Calculated properties

| Formula | Space group | Method | Remark | Theoretical band gap Eg [eV] | measured |
|---|---|---|---|---|---|
| AsLaTeZn | R3m | HSE06 | - | 0.4 | - |
| Pr2Sn2O7 | Fd-3m | HSE06 | 4f levels left out | 4.4 | - |
| MoO3·H2O | Cm | DD-r2SCANH with spin-orbit coupling | - | 3.9 | - |
| Tl2CuScBr6 | Fm-3m | HSE06 | - | 3.4 | - |
| MgNaSb | F-43m | GW (G₀W₀@r2SCAN) | - | 2.2 | - |
| InLiO6Si2 clinopyroxene | - | r2SCAN+rVV10 | - | 4.6 | - |
| Au3CsSe2 | P-3m1 | HSE06 | - | 2.5 | - |
| ilmenite CdO3Sn | - | G0W0 with spin-orbit coupling | - | 3.1 | band gap 3.07 eV (ilmenite) |
| CaCl2CsH | P4/mmm | HSE06 | - | 4.7 | - |
| O4Pb2Th | I4/mmm | DD-r2SCANH with spin-orbit coupling | - | 3.2 | - |
| Sn2OBrF | C2/m | rev-vdW-DF2 | - | 2.2 | - |
| Au3O8Rb7W2 | P-3m1 | an optimally tuned hybrid with spin-orbit coupling | - | 2.8 | - |
| CaTe3 | P21/m | optB86b-vdW | - | 0.0 | - |
| RbGeBrCl2 | Pna21 | DD-RSH-CAM with spin-orbit coupling | - | 5.2 | - |
| INaO6Sr2 | R-3 | HSE06 | - | 4.8 | - |
| Cs2GeI4 | Fmm2 | HSE06 with spin-orbit coupling | - | 1.3 | - |